Compound  Space group  Theory  Result
NbRhGa  P6_3/mmc  r2SCAN  reflectance (450 nm) 62 %; reflectance (550 nm) 61 %; reflectance (633 nm) 58 %; reflectance (650 nm) 59 %
SrPd4Ga6  P-6m2  r2SCAN  width of hyperbolic range 0.00 eV; mean interband ε2 from 800 to 2500 nm 55
Mg2Ni5AlB2  P4/mbm  r2SCAN  field gradient Vzz (Mg) 0.39 ×10²¹ V/m²; field gradient's asymmetry (Mg) 0.76; quadrupole coupling size (Mg) 1.86 MHz; highest NQR line (Mg) 0.511 MHz; field gradient Vzz (Al) 0.47 ×10²¹ V/m²; field gradient's asymmetry (Al) 0.00
BaBiO2(NO3)  Cm  r2SCAN  mean Bader basin volume (Ba) 24.5 Å³; mean Bader basin volume (Bi) 24.1 Å³; mean Bader basin volume (N) 5.9 Å³; mean Bader basin volume (O) 15.5 Å³
SrYAgTe3  Cmcm  r2SCAN with spin–orbit coupling  r2SCAN gap with the coupling 0.88 eV
YScIrO6  P-31c  r2SCAN  volume 12.7 Å³ per atom
SrThS3  Pnma  r2SCAN+rVV10  energy above hull 25 meV/atom; cohesive energy 5.89 eV/atom; density 5.47 g/cm³; formation energy with spin-orbit coupling -2.385 eV/atom
Y6PtSn2  P-62m  r2SCAN  mean Bader basin volume (Y) 20.0 Å³; mean Bader basin volume (Pt) 42.4 Å³; mean Bader basin volume (Sn) 44.5 Å³
TiMo3N4  Pm-3m  r2SCAN  nearest neighbours (Mo–N) 2.16 Å; nearest neighbours (Ti–N) 2.16 Å
Ir2NbAl  P4/mmm  r2SCAN  volume 14.6 Å³ per atom
Hf3Ru4Ga  Pmmm  r2SCAN  resistivity times mean free path along worst axis 23.7 ×10⁻¹⁶ Ω m²
YTaON2  Pnma  r2SCAN  energy above hull 51 meV/atom; cohesive energy 7.10 eV/atom; density 8.51 g/cm³; formation energy with spin-orbit coupling -2.195 eV/atom
Ba6La2Fe4O15  Cc  r2SCAN+U  net magnetic moment 0.37 μB per atom
Ca2InSn5  Pbam  r2SCAN  reflectance (450 nm) 81 %; reflectance (550 nm) 83 %; reflectance (633 nm) 82 %; reflectance (650 nm) 82 %
Ra2Os7O18  P-1  r2SCAN  net spin moment (with spin-orbit coupling) 0.74 μB per formula unit
Y2Ir3ZnSi4  P-4m2  r2SCAN  resistivity times mean free path along worst axis 37.2 ×10⁻¹⁶ Ω m²